Calculations on AlF6KRb2 (space group Fm-3m) with r2SCAN yield a bulk modulus K of 45 GPa.